Relaxed structures from a DFT study of an adlayer of CN on Al-terminated D023-ZrAl3(110)

They can include metastable forms and reference structures, such as a clean host or a free molecule. Learned potentials proposed many of the starting structures, and made any amorphous part.

A slab (Al66C6N6Zr18), relaxed in rev-vdW-DF2 with the first 48 atoms held:
96
Lattice="12.1265 0 0 -0.2084 12.1247 0 0 0 25" pbc="T T F"
Al 6.063 0 6
Al 0.993 1.01 6
Al 8.05 2.021 6
Al 2.979 3.031 6
Al 10.036 4.042 6
Al 4.966 5.052 6
Al -0.104 6.062 6
Al 6.952 7.073 6
Al 1.882 8.083 6
Al 8.938 9.094 6
Al 3.869 10.104 6
Al 10.925 11.114 6
Al 3.529 0.505 7.417
Zr 10.662 1.439 7.417
Zr 5.437 2.602 7.417
Al 0.444 3.537 7.417
Al 7.502 4.546 7.417
Zr 2.508 5.481 7.417
Zr 9.41 6.644 7.417
Al 4.416 7.579 7.417
Al 11.474 8.588 7.417
Zr 6.481 9.523 7.417
Zr 1.256 10.685 7.417
Al 8.389 11.62 7.417
Al 6.063 0 8.834
Al 0.993 1.01 8.834
Al 8.05 2.021 8.834
Al 2.979 3.031 8.834
Al 10.036 4.042 8.834
Al 4.966 5.052 8.834
Al -0.104 6.062 8.834
Al 6.952 7.073 8.834
Al 1.882 8.083 8.834
Al 8.938 9.094 8.834
Al 3.869 10.104 8.834
Al 10.925 11.114 8.834
Zr 3.451 0.581 10.25
Al 10.584 1.516 10.25
Al 5.515 2.525 10.25
Zr 0.522 3.46 10.25
Zr 7.423 4.623 10.25
Al 2.43 5.558 10.25
Al 9.488 6.567 10.25
Zr 4.495 7.502 10.25
Zr 11.396 8.665 10.25
Al 6.403 9.599 10.25
Al 1.334 10.608 10.25
Zr 8.467 11.543 10.25
Al 6.087 0.003 11.615
Al 8.073 2.018 11.63
Al 10.049 4.038 11.637
Al 12.008 6.075 11.661
Al 6.908 7.057 11.724
Al 1.874 8.077 11.655
Al 3.887 10.093 11.653
Al 10.909 11.115 11.748
Al 1.008 1.025 11.753
Al 2.914 3.02 11.802
Al 4.956 5.045 11.768
Al 8.943 9.136 11.771
Zr 5.446 2.527 12.972
Zr 9.358 6.637 13.028
Zr 1.318 10.636 12.979
Al 3.583 0.443 13.096
Al 7.489 4.476 13.058
Al 11.435 8.618 13.135
Zr 6.505 9.557 13.091
Zr 10.739 1.416 13.219
Zr 2.484 5.496 13.229
Al 0.33 3.657 13.291
Al 8.361 11.718 13.273
Al 4.286 7.564 13.35
Al 5.995 0.035 14.46
Al 8.08 2.132 14.453
Al 9.927 4.057 14.463
Al 11.868 6.262 14.507
Al 1.688 8.13 14.496
Al 5.07 4.723 14.711
N 5.114 8.677 14.739
Al 3.974 10.26 14.735
Al 1.257 0.839 14.796
Al 11.284 11.188 14.77
Al 7.031 6.301 15.043
C 6.382 8.222 14.964
Al 8.383 8.624 15.049
C 6.227 1.921 15.103
C 10.005 5.94 15.166
C 2.018 10.002 15.18
N 1.084 11.027 15.179
Al 3.356 2.266 15.302
N 5.181 2.821 15.269
C 2.639 4.548 15.263
N 8.878 6.769 15.276
C 10.218 10.117 16.068
N 2.71 3.857 16.252
N 9.286 9.53 16.495

A slab (Al66C6N6Zr18), relaxed in rev-vdW-DF2 with the first 48 atoms held:
96
Lattice="12.1265 0 0 -0.2084 12.1247 0 0 0 25" pbc="T T F"
Al 6.063 0 6
Al 0.993 1.01 6
Al 8.05 2.021 6
Al 2.979 3.031 6
Al 10.036 4.042 6
Al 4.966 5.052 6
Al -0.104 6.062 6
Al 6.952 7.073 6
Al 1.882 8.083 6
Al 8.938 9.094 6
Al 3.869 10.104 6
Al 10.925 11.114 6
Al 3.529 0.505 7.417
Zr 10.662 1.439 7.417
Zr 5.437 2.602 7.417
Al 0.444 3.537 7.417
Al 7.502 4.546 7.417
Zr 2.508 5.481 7.417
Zr 9.41 6.644 7.417
Al 4.416 7.579 7.417
Al 11.474 8.588 7.417
Zr 6.481 9.523 7.417
Zr 1.256 10.685 7.417
Al 8.389 11.62 7.417
Al 6.063 0 8.834
Al 0.993 1.01 8.834
Al 8.05 2.021 8.834
Al 2.979 3.031 8.834
Al 10.036 4.042 8.834
Al 4.966 5.052 8.834
Al -0.104 6.062 8.834
Al 6.952 7.073 8.834
Al 1.882 8.083 8.834
Al 8.938 9.094 8.834
Al 3.869 10.104 8.834
Al 10.925 11.114 8.834
Zr 3.451 0.581 10.25
Al 10.584 1.516 10.25
Al 5.515 2.525 10.25
Zr 0.522 3.46 10.25
Zr 7.423 4.623 10.25
Al 2.43 5.558 10.25
Al 9.488 6.567 10.25
Zr 4.495 7.502 10.25
Zr 11.396 8.665 10.25
Al 6.403 9.599 10.25
Al 1.334 10.608 10.25
Zr 8.467 11.543 10.25
Al 6.072 0.012 11.622
Al 8.062 2.026 11.639
Al 10.024 4.043 11.648
Al 0.995 1.01 11.736
Al 2.929 3.01 11.748
Al 12.016 6.072 11.694
Al 6.926 7.063 11.731
Al 1.862 8.074 11.655
Al 3.886 10.103 11.653
Al 4.969 5.067 11.754
Al 8.94 9.13 11.784
Al 10.891 11.109 11.755
Zr 5.432 2.56 12.962
Zr 9.398 6.618 13.048
Zr 1.302 10.631 12.971
Al 3.553 0.463 13.083
Al 7.48 4.5 13.056
Zr 2.521 5.48 13.109
Zr 6.492 9.57 13.093
Zr 10.702 1.408 13.215
Al 11.425 8.637 13.162
Al 0.307 3.56 13.273
Al 4.249 7.619 13.302
Al 8.288 11.767 13.305
Al 5.941 0.1 14.505
Al 7.957 2.182 14.499
Al 9.866 4.044 14.463
Al 1.666 8.174 14.511
Al 1.161 0.858 14.742
Al 4.98 4.819 14.713
N 5.118 8.664 14.729
Al 3.985 10.265 14.712
Al 11.263 11.149 14.743
N 0.94 4.764 14.806
Al 11.921 6.337 14.768
Al 3.167 2.523 14.868
C 2.078 4.151 14.949
C 6.388 8.209 14.943
Al 7.05 6.285 15.049
Al 8.397 8.615 15.03
C 6.066 2.007 15.138
N 5.013 2.929 15.219
C 10.022 5.927 15.215
C 2.03 10.066 15.169
N 1.081 11.069 15.184
N 8.89 6.76 15.285
C 10.198 10.118 16.074
N 9.261 9.535 16.496

A slab (Al66C6N6Zr18), relaxed in rev-vdW-DF2 with the first 48 atoms held:
96
Lattice="12.1265 0 0 -0.2084 12.1247 0 0 0 25" pbc="T T F"
Al 6.063 0 6
Al 0.993 1.01 6
Al 8.05 2.021 6
Al 2.979 3.031 6
Al 10.036 4.042 6
Al 4.966 5.052 6
Al -0.104 6.062 6
Al 6.952 7.073 6
Al 1.882 8.083 6
Al 8.938 9.094 6
Al 3.869 10.104 6
Al 10.925 11.114 6
Al 3.529 0.505 7.417
Zr 10.662 1.439 7.417
Zr 5.437 2.602 7.417
Al 0.444 3.537 7.417
Al 7.502 4.546 7.417
Zr 2.508 5.481 7.417
Zr 9.41 6.644 7.417
Al 4.416 7.579 7.417
Al 11.474 8.588 7.417
Zr 6.481 9.523 7.417
Zr 1.256 10.685 7.417
Al 8.389 11.62 7.417
Al 6.063 0 8.834
Al 0.993 1.01 8.834
Al 8.05 2.021 8.834
Al 2.979 3.031 8.834
Al 10.036 4.042 8.834
Al 4.966 5.052 8.834
Al -0.104 6.062 8.834
Al 6.952 7.073 8.834
Al 1.882 8.083 8.834
Al 8.938 9.094 8.834
Al 3.869 10.104 8.834
Al 10.925 11.114 8.834
Zr 3.451 0.581 10.25
Al 10.584 1.516 10.25
Al 5.515 2.525 10.25
Zr 0.522 3.46 10.25
Zr 7.423 4.623 10.25
Al 2.43 5.558 10.25
Al 9.488 6.567 10.25
Zr 4.495 7.502 10.25
Zr 11.396 8.665 10.25
Al 6.403 9.599 10.25
Al 1.334 10.608 10.25
Zr 8.467 11.543 10.25
Al 6.109 0.02 11.641
Al 8.075 2.017 11.645
Al 10.045 4.029 11.638
Al 1.759 8.041 11.616
Al 3.907 10.205 11.593
Al 2.949 3.022 11.746
Al 4.987 5.078 11.725
Al 12.013 6.025 11.661
Al 1.007 1.023 11.768
Al 6.904 7.067 11.772
Al 8.929 9.14 11.771
Al 10.911 11.118 11.769
Zr 5.455 2.601 12.955
Zr 9.399 6.639 13.013
Al 3.998 7.997 13.008
Zr 1.335 10.605 12.999
Al 3.571 0.497 13.105
Al 7.535 4.506 13.072
Zr 10.702 1.439 13.215
Zr 2.556 5.437 13.15
Al 11.398 8.665 13.192
Zr 6.499 9.535 13.188
Al 0.409 3.608 13.385
Al 8.331 11.711 13.39
Al 5.919 0.126 14.456
Al 7.981 2.169 14.496
Al 9.938 4.056 14.459
Al 11.954 6.246 14.464
Al 1.239 0.961 14.732
Al 3.145 2.757 14.661
Al 1.621 8.236 14.738
Al 4.032 10.184 14.739
Al 5.258 4.817 14.825
C 3.227 7.058 14.791
Al 11.321 11.268 14.776
Al 8.72 8.719 14.904
C 6.072 2.008 15.141
C 10.108 5.938 15.147
N 3.814 5.967 15.1
Al 7.216 6.414 15.136
N 5.048 2.962 15.222
C 2.057 10.151 15.247
N 1.14 11.175 15.182
N 9.051 6.83 15.289
C 6.581 8.376 15.339
N 5.512 9.015 15.355
C 10.34 10.194 16.143
N 9.412 9.57 16.525

A slab (Al66C8N8Zr18), relaxed in rev-vdW-DF2 with the first 48 atoms held:
100
Lattice="12.1265 0 0 -0.2084 12.1247 0 0 0 25" pbc="T T F"
Al 6.063 0 6
Al 0.993 1.01 6
Al 8.05 2.021 6
Al 2.979 3.031 6
Al 10.036 4.042 6
Al 4.966 5.052 6
Al -0.104 6.062 6
Al 6.952 7.073 6
Al 1.882 8.083 6
Al 8.938 9.094 6
Al 3.869 10.104 6
Al 10.925 11.114 6
Al 3.529 0.505 7.417
Zr 10.662 1.439 7.417
Zr 5.437 2.602 7.417
Al 0.444 3.537 7.417
Al 7.502 4.546 7.417
Zr 2.508 5.481 7.417
Zr 9.41 6.644 7.417
Al 4.416 7.579 7.417
Al 11.474 8.588 7.417
Zr 6.481 9.523 7.417
Zr 1.256 10.685 7.417
Al 8.389 11.62 7.417
Al 6.063 0 8.834
Al 0.993 1.01 8.834
Al 8.05 2.021 8.834
Al 2.979 3.031 8.834
Al 10.036 4.042 8.834
Al 4.966 5.052 8.834
Al -0.104 6.062 8.834
Al 6.952 7.073 8.834
Al 1.882 8.083 8.834
Al 8.938 9.094 8.834
Al 3.869 10.104 8.834
Al 10.925 11.114 8.834
Zr 3.451 0.581 10.25
Al 10.584 1.516 10.25
Al 5.515 2.525 10.25
Zr 0.522 3.46 10.25
Zr 7.423 4.623 10.25
Al 2.43 5.558 10.25
Al 9.488 6.567 10.25
Zr 4.495 7.502 10.25
Zr 11.396 8.665 10.25
Al 6.403 9.599 10.25
Al 1.334 10.608 10.25
Zr 8.467 11.543 10.25
Al 6.053 0.01 11.637
Al 8.041 2.002 11.611
Al 10.044 4.038 11.638
Al 3.846 10.117 11.637
Al 2.967 3.034 11.732
Al 11.995 6.038 11.706
Al 6.934 7.079 11.705
Al 1.819 8.044 11.72
Al 10.914 11.104 11.725
Al 1.042 1.039 11.778
Al 5.008 5.087 11.836
Al 8.938 9.143 11.809
Zr 10.663 1.451 13.005
Zr 5.447 2.532 13.01
Zr 9.364 6.602 13.046
Zr 1.279 10.628 13.033
Al 3.546 0.457 13.072
Al 7.66 4.321 13.085
Al 4.226 7.692 13.065
Zr 6.456 9.574 13.07
Zr 2.533 5.436 13.207
Al 11.366 8.653 13.18
Al 8.219 11.713 13.301
Al 0.423 3.693 13.482
Al 5.815 0.05 14.531
Al 11.808 6.358 14.541
Al 3.065 2.731 14.597
N 4.994 8.596 14.604
C 9.258 0.817 14.687
N 11.274 2.881 14.737
Al 3.882 10.228 14.691
Al 1.57 8.145 14.769
C 6.268 8.146 14.846
Al 9.752 4.034 14.917
Al 7.024 6.261 14.937
Al 11.254 10.939 14.906
Al 1.384 0.859 14.953
Al 7.894 2.259 14.97
Al 5.067 4.735 14.979
Al 8.28 8.629 15.027
N 10.603 0.577 15.127
C 11.613 1.577 15.119
C 5.962 1.929 15.232
N 4.919 2.876 15.238
C 9.965 5.978 15.247
C 2.873 6.728 15.344
N 8.825 6.799 15.271
C 1.95 10.053 15.256
N 1.006 11.108 15.29
N 3.506 5.698 15.527
C 10.122 9.973 16.244
N 9.118 9.451 16.578

A slab (Al66C8N8Zr18), relaxed in rev-vdW-DF2 with the first 48 atoms held:
100
Lattice="12.1265 0 0 -0.2084 12.1247 0 0 0 25" pbc="T T F"
Al 6.063 0 6
Al 0.993 1.01 6
Al 8.05 2.021 6
Al 2.979 3.031 6
Al 10.036 4.042 6
Al 4.966 5.052 6
Al -0.104 6.062 6
Al 6.952 7.073 6
Al 1.882 8.083 6
Al 8.938 9.094 6
Al 3.869 10.104 6
Al 10.925 11.114 6
Al 3.529 0.505 7.417
Zr 10.662 1.439 7.417
Zr 5.437 2.602 7.417
Al 0.444 3.537 7.417
Al 7.502 4.546 7.417
Zr 2.508 5.481 7.417
Zr 9.41 6.644 7.417
Al 4.416 7.579 7.417
Al 11.474 8.588 7.417
Zr 6.481 9.523 7.417
Zr 1.256 10.685 7.417
Al 8.389 11.62 7.417
Al 6.063 0 8.834
Al 0.993 1.01 8.834
Al 8.05 2.021 8.834
Al 2.979 3.031 8.834
Al 10.036 4.042 8.834
Al 4.966 5.052 8.834
Al -0.104 6.062 8.834
Al 6.952 7.073 8.834
Al 1.882 8.083 8.834
Al 8.938 9.094 8.834
Al 3.869 10.104 8.834
Al 10.925 11.114 8.834
Zr 3.451 0.581 10.25
Al 10.584 1.516 10.25
Al 5.515 2.525 10.25
Zr 0.522 3.46 10.25
Zr 7.423 4.623 10.25
Al 2.43 5.558 10.25
Al 9.488 6.567 10.25
Zr 4.495 7.502 10.25
Zr 11.396 8.665 10.25
Al 6.403 9.599 10.25
Al 1.334 10.608 10.25
Zr 8.467 11.543 10.25
Al 6.08 0.001 11.625
Al 11.988 6.089 11.642
Al 3.864 10.084 11.628
Al 8.038 1.958 11.71
Al 10.016 4.028 11.676
Al 6.917 7.032 11.7
Al 1.842 8.1 11.671
Al 8.931 9.063 11.689
Al 10.957 11.142 11.7
Al 1.021 1.069 11.816
Al 2.951 3.036 11.752
Al 4.951 5.087 11.774
Zr 5.437 2.565 12.993
Zr 9.371 6.664 13.03
Zr 10.625 1.444 13.149
Al 0.327 3.719 13.136
Al 7.516 4.505 13.05
Zr 6.479 9.458 13.071
Zr 1.279 10.688 13.066
Al 8.505 11.354 13.114
Al 3.759 0.312 13.156
Zr 2.46 5.483 13.205
Al 11.354 8.734 13.172
Al 4.226 7.589 13.32
Al 6.62 0.35 14.387
Al 11.864 6.282 14.455
Al 1.609 8.15 14.49
C 8.75 0.788 14.584
N 9.563 12.004 14.594
Al 3.066 2.978 14.68
Al 10.151 3.984 14.708
N 5.109 8.684 14.705
Al 4.795 4.973 14.821
Al 1.687 0.792 14.99
Al 8.025 2.607 14.958
Al 7.021 6.255 15.017
C 6.396 8.208 14.969
Al 11.302 11.299 15.033
Al 8.371 8.575 15.107
Al 3.938 10.136 15.064
C 6.098 2.285 15.18
N 4.991 3.041 15.177
C 10.04 5.941 15.154
C 1.967 9.973 15.247
N 8.874 6.706 15.271
C 11.868 1.382 15.408
N 11.13 2.366 15.409
N 1.106 11.071 15.352
C 5.62 11.565 15.978
C 10.352 10.052 16.324
N 9.406 9.378 16.506
N 4.83 10.961 16.625

A slab (Al66C8N8Zr18), relaxed in rev-vdW-DF2 with the first 48 atoms held:
100
Lattice="12.1265 0 0 -0.2084 12.1247 0 0 0 25" pbc="T T F"
Al 6.063 0 6
Al 0.993 1.01 6
Al 8.05 2.021 6
Al 2.979 3.031 6
Al 10.036 4.042 6
Al 4.966 5.052 6
Al -0.104 6.062 6
Al 6.952 7.073 6
Al 1.882 8.083 6
Al 8.938 9.094 6
Al 3.869 10.104 6
Al 10.925 11.114 6
Al 3.529 0.505 7.417
Zr 10.662 1.439 7.417
Zr 5.437 2.602 7.417
Al 0.444 3.537 7.417
Al 7.502 4.546 7.417
Zr 2.508 5.481 7.417
Zr 9.41 6.644 7.417
Al 4.416 7.579 7.417
Al 11.474 8.588 7.417
Zr 6.481 9.523 7.417
Zr 1.256 10.685 7.417
Al 8.389 11.62 7.417
Al 6.063 0 8.834
Al 0.993 1.01 8.834
Al 8.05 2.021 8.834
Al 2.979 3.031 8.834
Al 10.036 4.042 8.834
Al 4.966 5.052 8.834
Al -0.104 6.062 8.834
Al 6.952 7.073 8.834
Al 1.882 8.083 8.834
Al 8.938 9.094 8.834
Al 3.869 10.104 8.834
Al 10.925 11.114 8.834
Zr 3.451 0.581 10.25
Al 10.584 1.516 10.25
Al 5.515 2.525 10.25
Zr 0.522 3.46 10.25
Zr 7.423 4.623 10.25
Al 2.43 5.558 10.25
Al 9.488 6.567 10.25
Zr 4.495 7.502 10.25
Zr 11.396 8.665 10.25
Al 6.403 9.599 10.25
Al 1.334 10.608 10.25
Zr 8.467 11.543 10.25
Al 8.093 2.036 11.634
Al 5.821 12.122 11.597
Al 0.997 1.033 11.737
Al 2.961 3.049 11.691
Al 10.065 4.029 11.682
Al 4.973 5.067 11.738
Al 12.001 6.081 11.665
Al 6.923 7.062 11.718
Al 1.864 8.092 11.659
Al 3.877 10.111 11.696
Al 10.915 11.101 11.741
Al 8.949 9.127 11.776
Zr 5.448 2.55 12.958
Zr 9.385 6.62 13.027
Zr 1.285 10.66 13.021
Zr 10.7 1.41 13.067
Al 7.525 4.467 13.085
Al 11.414 8.627 13.139
Zr 6.504 9.541 13.083
Al 8.111 11.823 13.112
Al 3.46 0.579 13.15
Zr 2.542 5.489 13.195
Al 0.508 3.637 13.25
Al 4.316 7.586 13.33
Al 5.843 0.12 14.444
Al 11.89 6.278 14.491
Al 1.7 8.112 14.474
Al 7.99 2.192 14.606
Al 3.159 3.089 14.69
Al 9.855 4.017 14.653
Al 3.957 10.255 14.747
C 0.101 1.926 14.769
N 11.408 2.928 14.774
Al 4.984 4.894 14.802
N 5.134 8.697 14.768
Al 11.297 10.762 14.932
C 9.276 0.743 14.965
Al 7.072 6.318 15.019
C 6.397 8.234 14.971
Al 8.42 8.628 15.041
N 10.348 0.108 15.104
Al 1.56 0.684 15.092
C 5.277 2.939 15.14
N 6.165 1.917 15.177
C 10.028 5.921 15.198
C 2.024 9.963 15.182
N 8.911 6.766 15.264
N 1.019 10.959 15.322
C 10.27 9.759 16.342
C 2.746 2.048 16.362
N 9.234 9.307 16.681
N 2.351 1.141 17.013

A slab (Al66C10N10Zr18), relaxed in rev-vdW-DF2 with the first 48 atoms held:
104
Lattice="12.1265 0 0 -0.2084 12.1247 0 0 0 25" pbc="T T F"
Al 6.063 0 6
Al 0.993 1.01 6
Al 8.05 2.021 6
Al 2.979 3.031 6
Al 10.036 4.042 6
Al 4.966 5.052 6
Al -0.104 6.062 6
Al 6.952 7.073 6
Al 1.882 8.083 6
Al 8.938 9.094 6
Al 3.869 10.104 6
Al 10.925 11.114 6
Al 3.529 0.505 7.417
Zr 10.662 1.439 7.417
Zr 5.437 2.602 7.417
Al 0.444 3.537 7.417
Al 7.502 4.546 7.417
Zr 2.508 5.481 7.417
Zr 9.41 6.644 7.417
Al 4.416 7.579 7.417
Al 11.474 8.588 7.417
Zr 6.481 9.523 7.417
Zr 1.256 10.685 7.417
Al 8.389 11.62 7.417
Al 6.063 0 8.834
Al 0.993 1.01 8.834
Al 8.05 2.021 8.834
Al 2.979 3.031 8.834
Al 10.036 4.042 8.834
Al 4.966 5.052 8.834
Al -0.104 6.062 8.834
Al 6.952 7.073 8.834
Al 1.882 8.083 8.834
Al 8.938 9.094 8.834
Al 3.869 10.104 8.834
Al 10.925 11.114 8.834
Zr 3.451 0.581 10.25
Al 10.584 1.516 10.25
Al 5.515 2.525 10.25
Zr 0.522 3.46 10.25
Zr 7.423 4.623 10.25
Al 2.43 5.558 10.25
Al 9.488 6.567 10.25
Zr 4.495 7.502 10.25
Zr 11.396 8.665 10.25
Al 6.403 9.599 10.25
Al 1.334 10.608 10.25
Zr 8.467 11.543 10.25
Al 6.078 0.007 11.645
Al 1.743 8.059 11.63
Al 3.877 10.173 11.572
Al 8.035 1.962 11.694
Al 2.949 3.026 11.728
Al 10.034 4.027 11.74
Al 11.973 6.078 11.688
Al 6.948 7.038 11.686
Al 8.939 9.071 11.676
Al 10.952 11.125 11.695
Al 1.017 1.014 11.795
Al 4.985 5.094 11.763
Zr 5.411 2.577 13
Zr 6.466 9.448 13.032
Zr 10.585 1.436 13.124
Al 0.431 3.529 13.051
Al 7.559 4.443 13.072
Zr 2.518 5.503 13.066
Zr 9.362 6.684 13.055
Al 11.396 8.683 13.143
Zr 1.302 10.636 13.1
Al 3.67 0.374 13.192
Al 3.889 8.079 13.207
Al 8.508 11.334 13.173
Al 6.593 0.363 14.367
C 8.714 0.803 14.547
N 0.729 4.854 14.593
N 4.951 8.919 14.649
Al 3.101 2.687 14.723
Al 11.753 6.437 14.722
Al 6.934 6.525 14.689
N 9.586 12.055 14.663
Al 1.32 0.893 14.812
C 1.727 4.051 14.801
Al 9.769 4.23 14.776
Al 5.011 4.941 14.833
C 2.853 7.005 14.926
Al 11.091 10.965 14.865
Al 1.38 8.321 14.964
C 6.178 8.385 15.038
Al 7.952 2.57 15.109
Al 3.724 10.332 15.136
C 6.037 2.321 15.162
N 10.958 2.787 15.233
N 3.514 5.987 15.237
C 11.818 1.924 15.254
N 4.9 3.095 15.265
C 9.885 6.151 15.303
N 8.724 6.936 15.254
Al 8.132 8.759 15.312
N 0.824 11.231 15.345
C 1.748 10.188 15.468
C 5.562 11.65 15.981
C 10.199 9.944 16.375
N 4.728 11.127 16.641
N 9.2 9.451 16.76

A slab (Al66C10N10Zr18), relaxed in rev-vdW-DF2 with the first 48 atoms held:
104
Lattice="12.1265 0 0 -0.2084 12.1247 0 0 0 25" pbc="T T F"
Al 6.063 0 6
Al 0.993 1.01 6
Al 8.05 2.021 6
Al 2.979 3.031 6
Al 10.036 4.042 6
Al 4.966 5.052 6
Al -0.104 6.062 6
Al 6.952 7.073 6
Al 1.882 8.083 6
Al 8.938 9.094 6
Al 3.869 10.104 6
Al 10.925 11.114 6
Al 3.529 0.505 7.417
Zr 10.662 1.439 7.417
Zr 5.437 2.602 7.417
Al 0.444 3.537 7.417
Al 7.502 4.546 7.417
Zr 2.508 5.481 7.417
Zr 9.41 6.644 7.417
Al 4.416 7.579 7.417
Al 11.474 8.588 7.417
Zr 6.481 9.523 7.417
Zr 1.256 10.685 7.417
Al 8.389 11.62 7.417
Al 6.063 0 8.834
Al 0.993 1.01 8.834
Al 8.05 2.021 8.834
Al 2.979 3.031 8.834
Al 10.036 4.042 8.834
Al 4.966 5.052 8.834
Al -0.104 6.062 8.834
Al 6.952 7.073 8.834
Al 1.882 8.083 8.834
Al 8.938 9.094 8.834
Al 3.869 10.104 8.834
Al 10.925 11.114 8.834
Zr 3.451 0.581 10.25
Al 10.584 1.516 10.25
Al 5.515 2.525 10.25
Zr 0.522 3.46 10.25
Zr 7.423 4.623 10.25
Al 2.43 5.558 10.25
Al 9.488 6.567 10.25
Zr 4.495 7.502 10.25
Zr 11.396 8.665 10.25
Al 6.403 9.599 10.25
Al 1.334 10.608 10.25
Zr 8.467 11.543 10.25
Al 8.055 1.956 11.596
Al 10.014 4.052 11.61
Al 6.941 7.04 11.639
Al 8.949 9.076 11.649
Al 3.888 10.162 11.56
Al 11.991 6.07 11.675
Al 1.735 8.055 11.654
Al 10.992 11.173 11.703
Al 5.905 12.115 11.659
Al 2.91 3.027 11.792
Al 5.002 5.089 11.775
Al 1.007 1.06 11.87
Zr 5.409 2.568 12.904
Zr 9.328 6.681 12.991
Zr 6.479 9.391 13.029
Zr 2.546 5.498 13.124
Al 11.393 8.707 13.143
Zr 1.375 10.653 13.134
Al 3.791 0.31 13.161
Al 7.652 4.173 13.246
Al 3.877 8.076 13.203
Al 8.518 11.267 13.156
Zr 10.574 1.536 13.299
Al 0.326 3.762 13.259
Al 6.891 0.62 14.346
Al 10.052 4.291 14.407
Al 6.924 6.548 14.537
N 9.735 11.86 14.505
Al 11.752 6.405 14.566
C 8.885 0.625 14.679
Al 5.054 4.914 14.745
N 4.943 8.895 14.653
C 6.677 2.677 14.751
Al 3.593 2.32 14.941
Al 11.229 10.846 14.947
Al 1.436 0.885 15.035
C 2.84 6.862 15.009
Al 1.424 8.229 14.968
C 6.17 8.361 15.057
N 5.369 3.121 15.185
C 9.833 6.138 15.185
N 8.708 6.922 15.216
Al 3.769 10.303 15.155
N 3.52 5.831 15.256
Al 8.082 8.733 15.385
N 0.934 11.162 15.399
C 1.831 10.093 15.489
C 11.768 1.536 15.66
Al 8.648 2.357 15.668
C 5.68 11.909 15.879
N 10.733 2.055 15.956
C 10.255 9.883 16.442
N 4.862 11.271 16.442
N 9.211 9.437 16.754
C 8.242 2.789 17.522
N 7.9 3.087 18.595

A slab (Al66C10N10Zr18), relaxed in rev-vdW-DF2 with the first 48 atoms held:
104
Lattice="12.1265 0 0 -0.2084 12.1247 0 0 0 25" pbc="T T F"
Al 6.063 0 6
Al 0.993 1.01 6
Al 8.05 2.021 6
Al 2.979 3.031 6
Al 10.036 4.042 6
Al 4.966 5.052 6
Al -0.104 6.062 6
Al 6.952 7.073 6
Al 1.882 8.083 6
Al 8.938 9.094 6
Al 3.869 10.104 6
Al 10.925 11.114 6
Al 3.529 0.505 7.417
Zr 10.662 1.439 7.417
Zr 5.437 2.602 7.417
Al 0.444 3.537 7.417
Al 7.502 4.546 7.417
Zr 2.508 5.481 7.417
Zr 9.41 6.644 7.417
Al 4.416 7.579 7.417
Al 11.474 8.588 7.417
Zr 6.481 9.523 7.417
Zr 1.256 10.685 7.417
Al 8.389 11.62 7.417
Al 6.063 0 8.834
Al 0.993 1.01 8.834
Al 8.05 2.021 8.834
Al 2.979 3.031 8.834
Al 10.036 4.042 8.834
Al 4.966 5.052 8.834
Al -0.104 6.062 8.834
Al 6.952 7.073 8.834
Al 1.882 8.083 8.834
Al 8.938 9.094 8.834
Al 3.869 10.104 8.834
Al 10.925 11.114 8.834
Zr 3.451 0.581 10.25
Al 10.584 1.516 10.25
Al 5.515 2.525 10.25
Zr 0.522 3.46 10.25
Zr 7.423 4.623 10.25
Al 2.43 5.558 10.25
Al 9.488 6.567 10.25
Zr 4.495 7.502 10.25
Zr 11.396 8.665 10.25
Al 6.403 9.599 10.25
Al 1.334 10.608 10.25
Zr 8.467 11.543 10.25
Al 5.983 0.009 11.609
Al 8.061 2.045 11.61
Al 0.974 1.002 11.745
Al 2.957 3.033 11.733
Al 10.045 4.018 11.72
Al 11.999 6.065 11.671
Al 6.939 7.07 11.717
Al 1.83 8.052 11.693
Al 3.842 10.137 11.661
Al 10.906 11.097 11.724
Al 5.002 5.064 11.793
Al 8.939 9.129 11.787
Zr 5.433 2.527 13.015
Al 0.415 3.537 13.04
Zr 1.252 10.634 13.039
Zr 10.658 1.385 13.102
Al 7.552 4.418 13.072
Zr 2.548 5.474 13.112
Zr 9.377 6.614 13.057
Al 4.25 7.746 13.071
Al 11.417 8.576 13.134
Zr 6.473 9.57 13.064
Al 8.026 11.864 13.085
Al 3.415 0.565 13.159
Al 5.774 0.079 14.548
N 0.833 4.762 14.592
N 5.013 8.654 14.631
C 1.807 3.884 14.667
Al 9.763 4.046 14.725
Al 1.579 8.104 14.741
Al 3.853 10.246 14.727
C 9.104 0.622 14.816
Al 7.929 2.227 14.835
Al 5.149 4.787 14.833
Al 11.829 6.297 14.757
Al 7.035 6.338 14.927
C 6.283 8.213 14.891
Al 11.19 10.675 14.896
Al 3.222 2.617 14.976
N 9.983 12.097 14.95
Al 1.357 0.675 15.062
N 11.107 2.756 15.104
Al 8.298 8.648 15.084
C 11.941 1.864 15.199
C 6.025 1.954 15.228
N 5.061 2.97 15.279
C 9.958 5.968 15.282
C 2.931 6.762 15.27
N 8.827 6.798 15.266
C 1.923 9.987 15.262
N 0.901 10.956 15.304
N 3.608 5.754 15.386
C 10.183 9.737 16.373
C 2.729 1.534 16.607
N 9.128 9.326 16.707
N 2.113 0.774 17.265
